| crystal | theory | remark | result |
|---|---|---|---|
| I-42d AgGaSe2(103) on I-42d AgInS2(103), fit 4 | r2SCAN+rVV10 with HSE06 band edges | not checked against measurements | VBO (film relative to the substrate) 0.36 eV; CBO (film relative to the substrate) 0.29 eV |
| cubic ZnTe (100)/tetragonal InGaAs2 (001) [zincblende (100)] stack, coincidence cell 4 | HSE06 hybrid DFT | not checked against measurements | VBO (film relative to the substrate) 0.11 eV; CBO (film relative to the substrate) 1.56 eV |
| tetragonal Cu2CdSiTe4 (001)/orthorhombic As2O5 (100) stack | r2SCAN+rVV10 with HSE06 band edges | - | VBO (film relative to the substrate) 2.69 eV; CBO (film relative to the substrate) 0.04 eV |
| I-42d ZnSiAs2(110) on F-43m CuBr(110) | HSE06 hybrid DFT | this method missed its lab check | VBO (film relative to the substrate) 0.36 eV; CBO (film relative to the substrate) -0.13 eV |
| cubic PbSe (100)/cubic Ar (111) stack | r2SCAN+rVV10 with HSE06 band edges | - | VBO (film relative to the substrate) 6.47 eV |
| orthorhombic MoO3 (100)/orthorhombic CdP2 (100) stack | r2SCAN+rVV10 with HSE06 band edges | - | VBO (film relative to the substrate) -1.77 eV; CBO (film relative to the substrate) -0.69 eV |
| chalcopyrite-type ZnSnSb2 (100)/tetragonal HgCdTe2 (001) [zincblende (100)] stack | r2SCAN+rVV10 | not checked against measurements | VBO (film relative to the substrate) 0.55 eV; CBO (film relative to the substrate) 0.56 eV |
| hexagonal CaP (10-10)/stannite-type Cu2CdSnTe4 (101) stack | r2SCAN+rVV10 with HSE06 band edges | - | VBO (film relative to the substrate) 0.05 eV; CBO (film relative to the substrate) 0.56 eV |
| F-43m AlSb(110) on P2/c GdTaO4(010) | r2SCAN+rVV10 with HSE06 band edges | 4f levels left out | VBO (film relative to the substrate) 4.37 eV; CBO (film relative to the substrate) 0.32 eV |
| layered LiNbO2 (0001)/tetragonal TeO2 (101) stack | r2SCAN+rVV10 with HSE06 band edges | - | VBO (film relative to the substrate) 3.52 eV; CBO (film relative to the substrate) 1.76 eV |
| cubic Si (100)/rhombohedral MoS2 (0001) stack | r2SCAN+rVV10 with HSE06 band edges | - | VBO (film relative to the substrate) 0.25 eV; CBO (film relative to the substrate) -0.04 eV |
| C2/m As2Te3(201) on I4/mmm Ca2ZnN2(001) | r2SCAN+rVV10 with HSE06 band edges | - | VBO (film relative to the substrate) -0.36 eV; CBO (film relative to the substrate) -1.29 eV |